HSE06 ΔSCF on r²SCAN geometries gives a Ga atom (with a share of the trapped electrons; neighbours O at 1.84, 1.91 and 1.95 Å; nearest metal Ga at 2.39 Å; 2.47 Å from the defect) at interstitial H (charge -1; as a hydroxyl; nearest metals Ga at 2.3 Å, Ga at 2.5 Å, Ga at 2.6 Å, Zn at 2.7 Å and Ga at 2.9 Å) in amorphous gallium zinc oxide with an atomic Ga:Zn ratio of 5:1 (remark: not checked against measurements; a learned potential made the glass; metals trap two of the electrons; without the cell's charged background, about 0.2 eV higher per unit of positive charge) a gallium 2p core-level binding energy minus its mean value in the film without defects of -0.47 eV.
HSE06 gives a vacancy of O in rutile GeO2 [P42/mnm] (net spin 1 μB at charge +1 and 0 μB at charge 0) (remark: one charge is never the lowest (negative U); such values missed their lab check) a reorganization energy in charge state +1, from the optimized geometry of charge state 0 of 1.42 eV, a dimensionless Huang–Rhys coupling constant S for the defect relaxing in charge state +1 from its charge 0 geometry of 36, an effective mode energy in charge state +1, one-dimensional +1/0 configuration coordinate of 34 meV, a reorganization energy in charge state 0, from the optimized geometry of charge state +1 of 1.18 eV, a dimensionless Huang–Rhys coupling constant S for the defect relaxing in charge state 0 from its charge +1 geometry of 27 and an effective mode energy in charge state 0, one-dimensional +1/0 configuration coordinate of 36 meV.
HSE06 predicts that N on O's site near the interface of amorphous HfO2 on amorphous InGaZn4O7 (5.5 Å into the amorphous HfO2 from interface 2, at a site bonded to 4 Hf) (remark: one site in one model; one charge is only metastable; includes a wider rearrangement of the stack; not converged with the cell's size; this method missed its lab check; includes rebonding) has a ΔQ = (Σ m_i ΔR_i²)^½ between charge states +1 and 0 of 29.7 amu^½ Å.
r²SCAN+rVV10 predicts that a C atom (bonded to H, 2 C and Mg; one of 2 alike) of intact adsorbed MgCp2 on clean (101)-oriented anatase-type TiO2 surface (coverage 0.86 per nm²) (remark: partly dissociated, with a bond stretched by over 18%) has a r(C-H) of 1.09 Å, a lower end of the C–C bond-length range of 1.41 Å, a maximum C–C bond length of 1.44 Å, a r(C-Mg) of 2.26 Å and a height above the topmost non-hydrogen atom of the adsorbate-free surface of 2.4 Å.